Calculated properties

1. Hf-Pd compound Hf₂Pd (I4/mmm, no. 139), crystal structure from r2SCAN: HSE06 + Boltzmann transport with a constant mean free path (remark: the same calculation in r2SCAN missed its lab check) 295 K Hall concentration (unsigned, from the mean Hall coefficient) 4.29 ×10²² cm⁻³, Hall mobility per nanometre of carrier mean free path (T = 295 K) 1.21 cm²/(V s)
2. Ca-Au compound CaAu₂ (Imma, no. 74), r2SCAN-relaxed structure, a < b < c: r2SCAN+SOC + Boltzmann transport with a constant mean free path (remark: the same calculation in r2SCAN missed its lab check) 295 K Hall concentration (unsigned, from the mean Hall coefficient) 1.67 ×10²² cm⁻³, Hall mobility per nanometre of carrier mean free path (T = 295 K) 2.32 cm²/(V s)
3. strontium iridium germanide (SrIrGe₃) (I4mm, no. 107), crystal structure from r2SCAN: r2SCAN+SOC + Boltzmann transport with a constant mean free path (remark: the same calculation in r2SCAN missed its lab check; the mean Hall coefficient's sign depends on the scattering that is assumed) 295 K Hall concentration (unsigned, from the mean Hall coefficient) 34.5 ×10²² cm⁻³, Hall mobility per nanometre of carrier mean free path (T = 295 K) 0.0904 cm²/(V s)
4. barium iridium boride (BaIr₂B₂) (I4/mmm, no. 139), crystal structure from r2SCAN: r2SCAN + Boltzmann transport with a constant mean free path (remark: this method missed its lab check; the bands' parts of the mean Hall coefficient nearly cancel, so unequal scattering could change even its sign) 295 K Hall concentration (unsigned, from the mean Hall coefficient) 3.86 ×10²² cm⁻³, Hall mobility per nanometre of carrier mean free path (T = 295 K) 0.593 cm²/(V s)
5. lithium copper silicide (LiCu₂Si) (Fm3̄m, no. 225), crystal structure from r2SCAN: r2SCAN + Boltzmann transport with a constant mean free path (remark: this method missed its lab check) 295 K Hall concentration (unsigned, from the mean Hall coefficient) 3.84 ×10²² cm⁻³, Hall mobility per nanometre of carrier mean free path (T = 295 K) 1.78 cm²/(V s)
6. scandium palladium germanide (ScPdGe) (P6̄2m, no. 189), crystal structure from r2SCAN: HSE06 + Boltzmann transport with a constant mean free path (remark: the same calculation in r2SCAN missed its lab check) 295 K Hall concentration (unsigned, from the mean Hall coefficient) 11.1 ×10²² cm⁻³, Hall mobility per nanometre of carrier mean free path (T = 295 K) 0.392 cm²/(V s)
7. titanium palladium germanide (TiPdGe) (Pnma, no. 62), r²SCAN meta-GGA geometry, axes labelled c, a, b from longest to shortest: LAK + Boltzmann transport with a constant mean free path (remark: the same calculation in r2SCAN missed its lab check; its Fermi surface is small, so slight doping could change this greatly) 295 K Hall concentration (unsigned, from the mean Hall coefficient) 0.129 ×10²² cm⁻³, Hall mobility per nanometre of carrier mean free path (T = 295 K) 2.95 cm²/(V s)
8. LuNiGa2 (Cmcm), r2SCAN structure, axes a < c < b: PBEsol + Boltzmann transport with a constant mean free path (remark: the same calculation in r2SCAN missed its lab check) 295 K Hall concentration (unsigned, from the mean Hall coefficient) 1.65 ×10²² cm⁻³, Hall mobility per nanometre of carrier mean free path (T = 295 K) 2.28 cm²/(V s)